Simulation summary

GaInO3 (C2/m), at 4 GPa by HSE06@PBE → theoretical lowest direct band-gap energy E_dir 3.167 eV [experiment: GaInO3 (β-Ga2O3 type, C2/m) at ambient pressure: band gap = 3.3 eV (approximate)]
tetragonal Ag₂AlGaTe₄ (I4̄, No. 82) by PBEsol+D3(BJ) → theoretical lowest direct band-gap energy E_dir 0.790 eV